Simulation summary

Compound; System; Method; Remark; Result
amorphous In-Ga-Zn-O (In:Ga:Zn = 1:1:4); random O atom, non-defective; r²SCAN with half a core hole; "such values missed their lab check; a learned potential made the glass"; "onset of the O K-edge absorption (where the cross-section reaches 0.25 Mb, with 1 eV broadening, calibrated to ZnO's measured peak, mean over the 3 sites where it's bonded to 2 In and 2 Zn) 531.43 eV; onset of the O K-edge absorption (where the cross-section reaches 0.25 Mb, with 1 eV broadening, calibrated to ZnO's measured peak, mean over the 3 sites where it's bonded to 1 In, 2 Ga and 1 Zn) 532.30 eV; onset of the O K-edge absorption (where the cross-section reaches 0.25 Mb, with 1 eV broadening, calibrated to ZnO's measured peak, mean over the 6 sites where it's bonded to 1 In, 1 Ga and 1 Zn) 531.82 eV; onset of the O K-edge absorption (where the cross-section reaches 0.25 Mb, with 1 eV broadening, calibrated to ZnO's measured peak, mean over the 4 sites where it's bonded to 1 In, 1 Ga and 2 Zn) 531.97 eV"
amorphous In-Ga-Zn-O (In:Ga:Zn = 2:3:1); mean spectrum of 8 random O atoms, pristine, quenched model 2, 1 eV broadening, energies calibrated against the measured ZnO peak; r²SCAN with half a core hole; "such values missed their lab check; a learned potential made the glass"; "onset of the O K-edge absorption (where the cross-section reaches 0.25 Mb) 531.98 eV; centroid of the O K-edge absorption (over 528 to 548 eV) 538.83 eV; peak energy of the O K-edge absorption (1st of 2 peaks) 534.5 eV; peak energy of the O K-edge absorption (2nd of 2 peaks) 537.6 eV"
amorphous In-Zn oxide (In:Zn = 1:5); O atom (neighbours Zn at 1.94 Å (which has 4 O), Zn at 1.97 Å (5 O), Zn at 2.10 Å (5 O), In at 2.12 Å (6 O)), defect-free, quenched sample 2, 1 eV broadening, energy scale calibrated to ZnO's measured peak; r²SCAN with a full core hole; "such values missed their lab check; a learned potential made the glass"; "onset of the O K-edge absorption (where the cross-section reaches 0.25 Mb) 532.24 eV; centroid of the O K-edge absorption (over 528 to 548 eV) 538.51 eV; peak energy of the O K-edge absorption (1st of 2 peaks) 534.6 eV; peak energy of the O K-edge absorption (2nd of 2 peaks) 536.6 eV"
glassy Ga2O3; O atom (neighbours Ga at 1.82 Å (which has 4 O), Ga at 1.90 Å (6 O), Ga at 1.96 Å (6 O)), pristine, quenched model 8, 1 eV broadening, energies calibrated against the measured ZnO peak; r²SCAN with half a core hole; "such values missed their lab check; a learned potential made the glass"; "onset of the O K-edge absorption (where the cross-section reaches 0.25 Mb) 532.89 eV; centroid of the O K-edge absorption (over 528 to 548 eV) 539.79 eV; peak energy of the O K-edge absorption (1st of 2 peaks) 535.4 eV; peak energy of the O K-edge absorption (2nd of 2 peaks) 539.4 eV"